DFT results

1. ordered Rb0.5K2.5P (space group P3m1), +1.5% biaxial strain in the (0001) plane, other dimensions held: PET-OMat-S+D3(BJ) (machine-learned potential) E(ε) − E(0) 1.916 meV per atom, direction-averaged in-plane stress σ<sub>ip</sub> (positive for tension) 0.567 GPa
2. orthorhombic Al<sub>4</sub>AsNP<sub>2</sub> (space group Pmm2): HSE06 theoretical smallest direct gap 1.548 eV
3. monoclinic Ag<sub>2</sub>CdSe<sub>3</sub>SiTe (space group Cm): MS2 (remark: doubtful: it includes the strain energy of another functional's geometry) enthalpy of formation -0.24 eV/atom
4. Ag2WTe4 (space group I-42m): rVV10 atomic volume 32.0 Å^3/atom
5. monoclinic Cu<sub>2</sub>HgS<sub>3</sub>SnTe (space group Cm): HSE06 enthalpy of formation -0.35 eV/atom
6. Cr2Pt3 (space group I4/mmm): OFR2 (remark: doubtful) atomic volume 13.6 Å^3/atom
7. orthorhombic potassium lithium tantalum oxide (KLiTa<sub>2</sub>O<sub>6</sub>) (space group Pmm2): PET-MAD-S 1.6 (machine-learned potential) softest optical mode frequency at q = 0 (negative if unstable) 75.05 cm^-1
8. rhombohedral BCdCl<sub>2</sub>CsO<sub>3</sub>Zn (space group R3): MACE-MPA-0+D3(BJ) (machine-learned potential) enthalpy of formation -1.92 eV/atom